{"compound": "Ti2CS MAX phase(0001) surface", "method": "r2SCAN", "surface formation energy [J m⁻²]": 1.72}
{"compound": "Na4Sn2Si3O12", "space_group": "R-3c, no. 167", "method": "evGW0", "calculated band-gap energy [eV]": 7.00}